Relaxed structures from a DFT study of these cases:
- C on O's site with added H near the interface of amorphous HfO2 on amorphous InGa3Zn2O8
- C on O's site near the interface of amorphous HfO2 on amorphous InGa3Zn2O8

They can include metastable forms and reference structures, such as a clean host or a free molecule. Learned potentials proposed many of the starting structures, and made any amorphous part.

A periodic cell (CGa30Hf40In10O159Zn20, charge +3, net moment 1 μB), relaxed in r2SCAN:
260
Lattice="11 0 0 0 11 0 0 0 25.96" pbc="T T T"
O 6.313 8.401 0.003
Ga 0.883 4.857 0.208
O 0.639 1.331 0.37
Ga 1.835 9.367 0.551
O 4.532 5.747 0.715
O 4.299 10.987 0.652
O 0.583 8.038 0.809
O 3.473 8.465 0.91
Zn 4.779 1.889 0.987
O 10.292 5.841 0.951
In 9.747 2.438 1.095
O 7.716 9.96 1.334
Zn 7.297 0.851 1.74
O 1.851 5.506 1.699
O 7.199 5.878 1.713
Zn 7.102 7.975 1.79
In 9.807 9.821 1.843
O 1.049 10.364 1.941
Ga 1.417 1.292 2.125
O 6.227 2.619 2.145
Zn 5.734 4.578 2.075
Ga 4.519 9.772 2.095
O 3.17 2.023 2.176
Ga 0.526 6.782 2.282
O 9.071 7.791 2.336
O 0.606 3.03 2.383
O 9.354 0.861 2.476
Ga 8.916 5.603 2.526
In 3.484 6.764 2.458
O 8.907 3.72 2.555
Zn 2.654 3.836 2.703
O 5.246 8.067 2.863
O 5.792 0.048 2.995
O 1.728 7.857 3.179
O 4.269 4.892 3.377
O 3.365 10.168 3.482
Zn 7.557 2.874 3.621
O 10.605 5.793 3.567
Zn 4.08 1.015 3.691
Ga 1.532 9.667 3.74
Ga 0.192 4.068 3.886
O 10.331 9.642 4.022
O 1.197 0.749 4.073
O 8.182 6.048 4.287
In 10.105 0.799 4.504
In 9.078 7.941 4.486
Ga 6.758 10.619 4.479
O 1.925 4.25 4.584
Ga 5.475 7.835 4.71
O 7.114 8.854 4.708
O 8.037 0.942 4.945
O 3.505 6.878 4.879
O 10.269 2.952 5.028
O 6.667 3.524 5.151
Ga 3.5 5.025 5.165
O 3.733 1.978 5.262
Ga 7.25 5.179 5.561
O 1.661 9.332 5.619
O 5.903 6.395 5.747
O 5.905 0.186 6.018
In 1.953 1.249 6.003
Ga 2.775 8.008 6.107
Zn 5.11 2.879 6.177
O 4.587 8.662 6.374
O 9.759 7.888 6.46
O 10.849 0.342 6.581
Zn 0.006 9.34 6.625
Ga 7.474 1.084 6.757
Ga 10.5 3.353 6.79
O 4.099 4.508 6.875
Ga 4.769 10.345 7.147
O 1.133 2.669 7.318
O 10.606 5.106 7.274
O 8.005 5.164 7.28
O 3.09 0.053 7.419
Zn 5.623 7.225 7.419
O 6.322 2.268 7.609
O 9.139 2.29 7.579
Ga 9.234 6.541 7.576
O 2.111 7.352 7.705
O 8.33 10.747 7.798
Ga 9.955 0.605 8.234
Zn 1.041 5.802 8.205
O 7.396 7.603 8.238
In 7.753 3.549 8.642
O 0.408 9.783 8.644
O 5.788 10.304 8.696
Ga 4.281 4.65 8.771
Ga 7.489 9.38 8.816
Ga 2.191 10.348 8.864
Zn 1.793 2.626 9.039
O 4.609 6.662 9.006
Zn 5.47 1.515 9.235
O 10.269 6.84 9.196
O 3.82 2.89 9.289
Ga 2.871 7.391 9.443
O 6.094 4.604 9.534
O 2.469 5.428 9.618
O 3.439 9.176 9.562
O 1.924 0.771 9.951
Ga 10.744 8.637 9.967
O 9.938 1 10.082
O 7.183 2.033 10.098
In 6.504 6.593 10.064
O 8.958 9.258 10.059
O 8.929 4.085 10.458
Ga 9.652 5.789 10.643
O 1.365 7.786 10.624
O 6.438 8.702 10.583
Ga 4.895 9.823 10.607
O 1.215 3.136 10.814
O 4.872 0.643 10.865
Ga 8.322 0.941 11.024
Zn 0.531 0.373 11.201
In 3.304 1.954 11.233
O 8.251 6.785 11.183
Ga 1.964 4.817 11.35
Zn 7.156 3.52 11.487
Ga 8.055 8.706 11.64
O 0.057 5.26 11.691
O 0.003 9.548 11.83
In 10.325 3.095 12.02
O 3.479 3.839 12.17
O 7.968 10.607 12.243
O 5.735 5.907 12.281
O 4.45 9.155 12.315
O 8.123 2.127 12.541
Ga 1.077 8.041 12.48
C 6.089 4.821 12.636
O 2.58 0.747 12.746
O 2.131 6.199 12.844
O 10.824 1.213 12.863
Zn 5.839 8.431 13.35
Zn 9.96 10.338 13.336
O 10.569 7.377 13.387
O 7.684 8.207 13.367
Zn 3.369 10.132 13.491
O 1.129 3.474 13.609
O 9.613 4.201 13.74
Hf 0.169 5.492 13.831
Ga 2.886 3.913 13.938
O 2.075 8.599 14.009
Hf 7.347 0.906 14.078
Hf 1.415 1.323 14.272
O 4.127 5.113 14.622
Zn 8.923 7.431 14.614
O 5.674 2.05 14.734
Hf 3.156 6.946 14.686
O 8.698 10.679 14.842
O 4.925 7.856 14.94
O 0.257 10.639 14.947
O 5.947 10.533 15.072
Hf 5.688 4.013 15.167
O 8.399 2.179 15.349
O 2.935 2.602 15.308
O 1.618 5.627 15.311
O 2.864 10.902 15.296
O 7.279 5.095 15.463
O 10.027 5.959 15.566
Hf 9.056 4.122 15.772
O 0.432 1.921 15.954
Hf 4.606 0.723 16.198
Hf 9.776 0.818 16.171
O 7.925 7.871 16.214
Hf 1.398 9.429 16.163
Hf 6.125 8.848 16.41
O 2.59 7.703 16.533
O 10.879 8.102 16.724
O 10.896 4.085 16.966
Hf 0.615 6.184 17.048
O 5.391 4.037 17.085
Hf 1.769 2.983 17.158
O 4.627 9.889 17.368
O 5.969 1.224 17.601
O 5.424 7.309 17.604
O 10.023 10.392 17.56
O 8.376 4.349 17.663
O 3.457 1.851 17.784
Hf 9.042 8.529 17.825
O 2.02 10.151 17.836
O 9.445 1.859 17.92
Hf 6.811 5.697 17.87
O 2.106 4.839 17.971
O 7.319 9.707 17.954
Hf 3.582 8.13 18.408
O 1.011 1.842 18.634
Hf 5.257 2.867 18.815
O 10.691 5.786 18.846
O 8.162 6.892 18.753
Hf 10.018 3.68 18.893
O 1.615 7.565 18.969
Hf 6.52 0.098 19.334
Hf 2.674 0.523 19.316
Hf 10.133 0.493 19.293
O 6.035 4.823 19.435
O 3.783 6.482 19.628
O 10.089 8.436 19.574
O 6.936 2.162 19.794
O 4.651 0.977 19.929
Hf 1.761 5.67 19.91
O 3.4 9.485 19.972
O 8.795 4.544 20.206
O 0.819 10.784 20.177
O 8.425 10.861 20.152
O 0.685 3.968 20.299
O 4.176 3.463 20.421
O 9.863 2.137 20.493
Hf 9.442 6.492 20.474
Hf 0.882 8.781 20.553
O 6.191 9.831 20.948
O 2.374 1.645 21.101
Hf 4.719 5.362 21.183
Hf 7.626 3.295 21.349
O 0.392 6.788 21.262
O 8.079 7.708 21.345
Hf 0.578 2.368 21.546
O 2.646 5.602 21.724
Hf 4.392 9.077 21.847
O 10.309 9.493 21.943
Hf 8.141 9.647 21.855
Hf 4.199 2.054 22.036
O 6.62 4.923 21.983
O 5.306 7.215 21.979
O 2.316 8.442 22.059
O 9.118 5.673 22.434
O 6.226 2.159 22.493
O 4.217 10.992 22.494
O 4.24 4.01 22.898
O 8.697 2.84 22.984
Hf 7.247 6.686 22.957
O 0.482 3.524 23.138
Hf 1.654 6.776 23.085
O 0.452 0.968 23.214
O 7.239 8.717 23.509
O 8.715 10.774 23.51
Hf 10.714 10.181 23.774
Hf 9.644 4.425 23.93
O 3.18 1.738 24.005
O 0.359 8.219 23.952
O 4.295 8.94 23.988
Hf 7.108 2.205 24.428
O 3.128 6.384 24.386
O 0.337 5.807 24.514
O 5.819 5.989 24.457
Hf 3.939 10.876 24.547
O 6.079 0.311 24.664
Hf 1.275 2.205 24.67
O 8.536 6.518 24.704
Hf 4.154 4.501 24.806
O 1.926 10.301 24.94
O 8.035 3.92 25.118
Hf 7.522 9.986 25.175
O 5.422 3.006 25.399
Hf 10.224 7.374 25.402
Hf 4.657 7.484 25.356
O 10.689 3.506 25.536
O 2.345 3.84 25.478
O 9.638 9.422 25.52
Zn 7.211 5.503 25.817
O 8.204 1.258 25.89

A periodic cell (CGa30Hf40In10O159Zn20, charge +3, net moment 1 μB), relaxed in r2SCAN:
260
Lattice="11 0 0 0 11 0 0 0 25.96" pbc="T T T"
O 6.307 8.421 0.019
Ga 0.854 4.873 0.225
O 0.617 1.343 0.353
Ga 1.821 9.37 0.552
O 4.507 5.767 0.727
O 4.274 10.996 0.666
O 0.592 8.023 0.792
O 3.457 8.478 0.926
Zn 4.768 1.898 0.999
O 10.264 5.846 0.953
In 9.732 2.446 1.088
O 7.695 9.981 1.35
Zn 7.278 0.869 1.74
O 1.831 5.516 1.709
O 7.183 5.886 1.714
Zn 7.093 7.989 1.808
In 9.786 9.842 1.849
O 1.024 10.371 1.924
Ga 1.4 1.3 2.113
O 6.23 2.611 2.145
Zn 5.752 4.57 2.121
Ga 4.504 9.772 2.103
O 3.154 2.027 2.169
Ga 0.508 6.793 2.285
O 9.072 7.804 2.313
O 0.595 3.042 2.368
O 9.345 0.877 2.476
O 8.894 3.722 2.544
Ga 8.905 5.6 2.516
In 3.466 6.767 2.483
Zn 2.641 3.838 2.702
O 5.238 8.071 2.862
O 5.768 0.049 2.988
O 1.704 7.869 3.177
O 4.261 4.876 3.369
O 3.343 10.167 3.478
Zn 7.587 2.833 3.627
O 10.591 5.799 3.567
Zn 4.059 1.01 3.687
Ga 1.507 9.676 3.731
Ga 0.188 4.074 3.88
O 10.329 9.64 4.007
O 1.187 0.752 4.054
O 8.169 6.055 4.262
In 10.104 0.798 4.5
In 9.095 7.929 4.478
Ga 6.76 10.614 4.45
O 1.916 4.258 4.58
Ga 5.49 7.841 4.705
O 7.131 8.852 4.676
O 3.491 6.862 4.846
O 8.034 0.938 4.927
O 10.255 2.953 5.008
O 6.63 3.527 5.09
Ga 3.503 5.013 5.164
O 3.706 1.956 5.26
Ga 7.233 5.165 5.517
O 1.665 9.334 5.605
O 5.897 6.387 5.716
O 5.9 0.173 5.984
In 1.948 1.188 6.006
Zn 5.101 2.857 6.145
Ga 2.783 8.002 6.075
O 4.603 8.628 6.35
O 10.858 0.298 6.543
O 9.76 7.862 6.454
Zn 0.027 9.292 6.636
Ga 7.476 1.037 6.749
Ga 10.498 3.346 6.773
O 4.123 4.489 6.852
Ga 4.777 10.31 7.113
O 7.955 5.154 7.244
O 1.106 2.614 7.31
O 10.553 5.093 7.272
O 3.094 -0.001 7.409
Zn 5.67 7.167 7.418
O 9.143 2.26 7.538
O 6.336 2.264 7.551
Ga 9.159 6.555 7.594
O 2.111 7.35 7.666
O 8.351 10.708 7.784
Ga 9.974 0.588 8.177
Zn 0.999 5.819 8.159
O 7.429 7.561 8.248
In 7.752 3.539 8.575
O 0.445 9.747 8.63
O 5.813 10.301 8.632
Ga 4.264 4.587 8.767
Ga 7.491 9.345 8.832
O 4.625 6.554 8.947
Ga 2.239 10.271 8.869
Zn 1.804 2.572 9.013
Zn 5.512 1.439 9.149
O 3.82 2.805 9.167
O 10.242 6.826 9.194
Ga 2.898 7.329 9.395
O 2.416 5.389 9.532
O 3.504 9.105 9.548
O 6.12 4.499 9.665
Ga 10.756 8.6 9.944
O 1.996 0.694 9.973
O 10.023 0.964 10.017
O 7.276 1.909 9.972
O 8.988 9.272 10.087
In 6.431 6.552 10.184
O 8.928 4.082 10.398
O 6.485 8.732 10.514
O 1.382 7.744 10.556
Ga 4.924 9.814 10.634
Ga 9.641 5.782 10.657
O 4.917 0.643 10.79
O 1.252 3.066 10.807
Ga 8.401 0.826 10.919
Zn 0.547 0.305 11.132
In 3.354 1.934 11.168
O 8.253 6.774 11.224
Zn 7.269 3.388 11.326
Ga 1.918 4.801 11.297
O 3.585 3.98 11.713
O 0.064 5.2 11.668
Ga 8.048 8.686 11.658
O 0.08 9.496 11.812
In 10.36 3.014 11.966
O 5.411 6.475 12.024
O 7.858 10.589 12.176
O 4.542 9.245 12.347
O 8.409 2.032 12.403
Ga 1.158 7.934 12.43
Ga 4.633 5.046 12.671
O 0.079 1.182 12.838
O 2.186 6.22 12.774
O 2.962 0.926 12.917
C 5.997 3.358 12.921
Zn 5.78 8.019 13.188
O 10.645 7.291 13.368
O 7.678 8.269 13.412
Zn 10.358 10.228 13.436
O 5.884 2.384 13.642
O 1.334 3.529 13.601
Zn 3.491 10.152 13.568
O 9.709 4.104 13.698
Hf 0.299 5.375 13.829
Hf 7.55 0.644 13.964
O 2.086 8.609 13.959
Hf 1.623 1.67 14.144
O 4.219 5.309 14.474
Zn 9.003 7.46 14.55
Hf 3.125 7.072 14.751
O 8.924 10.545 14.782
O 6.951 4.456 14.979
O 4.939 8.027 14.96
O 0.426 10.724 14.99
O 8.505 2.023 15.232
O 6.005 10.907 15.191
Hf 5.096 3.848 15.431
O 1.618 5.807 15.362
O 3 10.679 15.387
O 3.632 2.42 15.501
Hf 8.783 4.07 15.54
O 9.93 5.854 15.489
O 0.732 1.922 15.984
Hf 9.968 0.854 16.108
O 7.941 7.85 16.204
Hf 1.418 9.512 16.278
Hf 6.192 8.856 16.393
Hf 4.443 0.606 16.454
O 2.716 7.882 16.599
O 10.869 8.06 16.7
O 10.842 4.029 16.979
Hf 0.426 6.084 16.98
O 5.242 4.276 17.284
Hf 1.746 2.993 17.357
O 8.235 4.477 17.478
O 10.21 10.423 17.517
O 5.93 1.403 17.622
O 5.49 7.374 17.633
O 4.796 9.907 17.623
Hf 9.1 8.579 17.802
O 9.447 1.864 17.854
O 7.441 9.824 17.866
O 2.124 10.31 17.894
O 3.398 1.886 18.004
O 2.029 4.91 17.986
Hf 6.769 5.771 18.104
Hf 3.609 8.174 18.486
O 0.919 1.919 18.776
Hf 9.914 3.725 18.841
O 10.626 5.853 18.845
O 8.146 7.019 18.802
Hf 5.228 2.911 18.933
O 1.636 7.686 19.066
Hf 6.503 0.12 19.301
Hf 10.098 0.539 19.281
Hf 2.674 0.545 19.49
O 6.027 4.833 19.625
O 3.786 6.494 19.64
O 10.082 8.514 19.581
O 6.928 2.194 19.84
Hf 1.715 5.757 19.907
O 4.666 1.018 20.019
O 8.661 4.631 20.095
O 3.378 9.55 20.058
O 8.4 10.892 20.143
O 0.767 10.842 20.228
O 0.58 4.059 20.29
O 9.77 2.21 20.466
O 4.112 3.497 20.5
Hf 9.425 6.537 20.485
Hf 0.853 8.84 20.621
O 6.175 9.851 20.92
O 2.332 1.714 21.192
Hf 4.665 5.383 21.282
O 0.354 6.847 21.284
Hf 7.618 3.359 21.379
O 8.079 7.742 21.387
Hf 0.509 2.442 21.524
O 2.59 5.641 21.729
Hf 4.387 9.117 21.895
Hf 8.112 9.69 21.867
O 5.287 7.247 22.003
O 10.265 9.532 21.976
Hf 4.181 2.1 22.114
O 6.578 4.945 22.086
O 2.303 8.479 22.113
O 9.084 5.629 22.386
O 4.207 0.029 22.53
O 6.207 2.216 22.518
O 8.683 2.861 23.004
O 4.194 4.058 22.959
Hf 7.224 6.713 22.974
O 0.451 3.57 23.128
Hf 1.628 6.808 23.118
O 0.402 1.01 23.212
O 7.199 8.759 23.517
O 8.679 10.813 23.527
Hf 10.68 10.223 23.8
Hf 9.614 4.462 23.948
O 3.159 1.762 24.047
O 0.313 8.246 23.96
O 4.284 8.971 24.02
Hf 7.092 2.229 24.446
O 3.108 6.42 24.403
O 0.31 5.833 24.527
O 5.801 6.028 24.484
Hf 3.905 10.899 24.583
O 6.051 0.347 24.687
Hf 1.241 2.235 24.659
O 8.534 6.505 24.676
Hf 4.127 4.535 24.879
O 1.898 10.308 24.94
O 8.021 3.932 25.149
Hf 7.494 10.02 25.191
O 5.404 3.032 25.42
Hf 10.197 7.402 25.419
Hf 4.644 7.512 25.381
O 10.668 3.521 25.53
O 2.313 3.864 25.493
O 9.612 9.444 25.536
Zn 7.186 5.516 25.822
O 8.195 1.263 25.89

A periodic cell (CGa30Hf40In10O159Zn20, charge +4), relaxed in r2SCAN:
260
Lattice="11 0 0 0 11 0 0 0 25.96" pbc="T T T"
O 6.279 8.431 0.019
Ga 0.84 4.84 0.229
O 0.601 1.325 0.346
Ga 1.814 9.357 0.555
O 4.284 10.987 0.645
O 4.502 5.738 0.736
O 0.557 8.035 0.818
O 3.447 8.463 0.928
Zn 4.776 1.887 0.989
O 10.27 5.829 0.959
In 9.71 2.442 1.076
O 7.705 9.972 1.339
Zn 7.282 0.863 1.735
O 1.833 5.508 1.704
O 7.187 5.875 1.716
Zn 7.098 7.979 1.782
In 9.797 9.826 1.835
O 1.038 10.373 1.931
Ga 1.401 1.299 2.099
Zn 5.734 4.578 2.105
Ga 4.507 9.77 2.089
O 3.157 2.023 2.159
O 6.22 2.62 2.154
O 0.594 3.039 2.349
Ga 0.515 6.786 2.288
O 9.062 7.791 2.326
O 9.345 0.869 2.46
Ga 8.905 5.604 2.531
In 3.463 6.762 2.486
O 8.898 3.722 2.552
Zn 2.651 3.834 2.697
O 5.239 8.065 2.852
O 5.779 0.049 2.984
O 1.71 7.865 3.189
O 4.261 4.88 3.384
O 3.357 10.171 3.475
Zn 7.562 2.871 3.629
O 10.598 5.794 3.57
Zn 4.069 1.018 3.676
Ga 1.523 9.68 3.731
Ga 0.191 4.067 3.865
O 10.33 9.653 4.008
O 1.198 0.761 4.059
O 8.186 6.061 4.297
In 10.112 0.805 4.486
In 9.092 7.951 4.478
Ga 6.766 10.629 4.454
O 1.919 4.231 4.582
Ga 5.5 7.845 4.683
O 7.128 8.866 4.69
O 8.048 0.953 4.925
O 3.483 6.858 4.873
O 10.275 2.951 5.014
O 6.692 3.535 5.165
Ga 3.493 5.009 5.17
O 3.744 1.97 5.258
Ga 7.257 5.196 5.571
O 1.668 9.352 5.614
O 5.89 6.395 5.718
O 5.924 0.201 5.997
In 1.967 1.228 5.993
Ga 2.767 8.01 6.08
Zn 5.122 2.877 6.164
O 4.583 8.684 6.321
O 9.809 7.883 6.44
O 10.872 0.344 6.579
Zn 0.029 9.347 6.642
Ga 7.489 1.092 6.734
Ga 10.548 3.344 6.769
O 4.114 4.499 6.878
Ga 4.784 10.356 7.116
O 10.663 5.101 7.248
O 1.169 2.66 7.318
O 8.017 5.203 7.306
O 3.106 0.044 7.416
Zn 5.583 7.27 7.359
Ga 9.331 6.514 7.536
O 6.35 2.282 7.594
O 9.179 2.309 7.571
O 2.147 7.343 7.699
O 8.359 10.78 7.796
O 7.398 7.676 8.124
Ga 9.987 0.633 8.22
Zn 1.109 5.768 8.189
In 7.781 3.545 8.617
O 0.453 9.75 8.652
O 5.806 10.327 8.661
Ga 4.307 4.634 8.772
Ga 7.511 9.415 8.789
Ga 2.231 10.323 8.865
Zn 1.847 2.596 9.032
O 4.649 6.642 8.965
Zn 5.507 1.473 9.207
O 10.288 6.822 9.2
O 3.871 2.866 9.271
Ga 2.908 7.375 9.437
O 6.139 4.604 9.606
O 2.522 5.409 9.613
O 3.478 9.155 9.582
In 6.628 6.631 9.844
O 1.966 0.75 9.949
Ga 10.78 8.615 9.979
O 9.988 0.983 10.074
O 7.216 2.025 10.069
O 8.979 9.225 10.059
O 8.979 4.07 10.434
O 6.464 8.681 10.52
O 1.406 7.745 10.632
Ga 4.932 9.798 10.629
Ga 9.691 5.775 10.655
O 1.279 3.118 10.814
O 4.925 0.616 10.854
Ga 8.356 0.912 10.975
Zn 0.583 0.325 11.2
In 3.367 1.923 11.22
O 8.228 6.723 11.171
Zn 7.27 3.503 11.44
Ga 2.024 4.798 11.355
Ga 8.036 8.685 11.621
O 0.103 5.231 11.693
O 0.054 9.504 11.84
In 10.396 3.047 11.983
O 3.583 3.823 12.113
O 7.905 10.609 12.189
O 4.546 9.142 12.35
C 6.242 4.962 12.382
O 8.225 2.134 12.474
Ga 1.14 7.967 12.496
O 5.719 5.941 12.564
O 2.621 0.71 12.723
O 10.882 1.174 12.858
O 2.2 6.144 12.859
Zn 10.024 10.269 13.344
O 10.624 7.325 13.394
O 7.727 8.202 13.354
Zn 3.351 10.065 13.445
O 1.262 3.429 13.621
Zn 5.925 8.697 13.567
O 9.717 4.113 13.727
Hf 0.231 5.434 13.841
Ga 3.036 3.827 13.891
Hf 7.386 0.917 13.979
O 2.143 8.511 14.046
Hf 1.462 1.287 14.251
O 5.64 1.972 14.403
Zn 8.966 7.453 14.612
O 4.225 5.004 14.658
Hf 3.26 6.86 14.762
O 8.744 10.649 14.781
O 0.321 10.591 14.934
O 5.988 10.485 15.014
O 7.138 4.699 15.057
O 4.976 7.882 15.063
O 8.431 2.11 15.302
O 3.09 2.544 15.332
O 1.634 5.614 15.345
O 2.897 10.855 15.266
O 9.98 5.914 15.526
Hf 5.565 3.719 15.567
Hf 8.934 4.095 15.67
O 0.471 1.903 15.914
Hf 4.619 0.764 16.021
Hf 9.814 0.781 16.127
O 7.924 7.892 16.219
Hf 1.45 9.357 16.152
Hf 6.196 8.929 16.519
O 2.674 7.666 16.579
O 10.919 8.042 16.714
O 5.791 2.106 16.964
O 10.808 4.04 16.971
Hf 0.544 6.081 17.04
Hf 1.729 2.949 17.176
O 5.202 4.533 17.346
O 5.043 10.393 17.536
O 10.145 10.364 17.522
O 8.207 4.472 17.561
O 3.385 1.891 17.838
O 5.445 7.522 17.809
Hf 9.12 8.515 17.818
O 2.199 10.048 17.807
O 9.386 1.828 17.874
O 2.026 4.814 17.988
O 7.486 9.79 17.952
Hf 6.712 5.766 18.158
Hf 3.513 8.033 18.528
O 0.954 1.78 18.604
Hf 5.152 2.951 18.819
O 8.153 6.982 18.821
Hf 9.929 3.674 18.867
O 10.626 5.78 18.854
O 1.581 7.535 19.055
Hf 2.654 0.503 19.27
Hf 10.07 0.47 19.263
Hf 6.427 10.998 19.371
O 6.849 2.11 19.635
O 10.081 8.455 19.603
O 6.106 4.728 19.704
O 3.754 6.374 19.654
O 4.63 0.987 19.849
Hf 1.704 5.625 19.947
O 3.441 9.456 19.994
O 0.787 10.749 20.117
O 8.728 4.557 20.188
O 8.377 10.868 20.191
O 0.609 3.931 20.262
O 9.819 2.124 20.44
O 4.072 3.483 20.459
Hf 9.42 6.501 20.507
Hf 0.838 8.783 20.615
O 6.166 9.824 20.952
O 2.329 1.609 21.076
Hf 7.481 3.31 21.273
Hf 4.655 5.324 21.328
O 0.356 6.769 21.295
O 8.06 7.723 21.38
Hf 0.522 2.325 21.515
O 2.581 5.579 21.769
Hf 4.352 9.062 21.891
Hf 8.147 9.663 21.883
O 5.27 7.209 21.993
O 10.3 9.494 21.978
Hf 4.116 2.05 22.057
O 6.577 4.904 22.133
O 2.299 8.432 22.087
O 6.151 2.139 22.422
O 9.092 5.698 22.443
O 4.182 10.99 22.489
O 8.607 2.866 22.895
O 4.185 3.995 22.954
Hf 7.227 6.702 22.993
O 0.427 3.503 23.099
Hf 1.615 6.766 23.129
O 0.425 0.959 23.202
O 7.196 8.747 23.519
O 8.71 10.786 23.531
Hf 10.712 10.179 23.822
Hf 9.608 4.394 23.881
O 3.134 1.729 23.999
O 0.33 8.212 23.974
O 4.259 8.942 24.014
Hf 7.069 2.207 24.382
O 3.101 6.386 24.411
O 0.297 5.792 24.518
O 5.786 6.004 24.494
O 6.045 0.323 24.634
Hf 3.911 10.88 24.555
Hf 1.232 2.213 24.654
O 8.49 6.538 24.724
Hf 4.122 4.511 24.873
O 1.888 10.289 24.938
O 8.015 3.903 25.09
Hf 7.498 10.011 25.184
O 5.402 3 25.391
Hf 10.19 7.359 25.42
Hf 4.636 7.491 25.385
O 10.649 3.501 25.511
O 2.306 3.833 25.489
O 9.617 9.419 25.534
Zn 7.196 5.472 25.823
O 8.155 1.265 25.864
